DFT results

r2SCAN+rVV10 run on GeH₄ on partially silylated alpha-cristobalite SiO₂(101) with 2.4 OSiMe3 and 2.4 OH per nm², associative (non-dissociative) adsorption at 0.61 nm⁻² (remark: one of several forms of this termination) finished: shortest nonbonded distance from adsorbate Ge to surface H = 2.99 Å, largest change in Ge-H bond length on adsorption = 0.006 Å